Computed values

According to PBEsol + SOC, C2SnTi3 MAX phase has a plasma energy ħω_p of 3.9 eV, a Fermi velocity vF (rms) of 0.46 ×10⁶ m/s, a density of states at the Fermi level for both spins of 0.35 per eV per atom, an electron-phonon coupling parameter λep of 0.21, a transport EPC parameter of 0.24 and a λtr-weighted median phonon energy of 33 meV.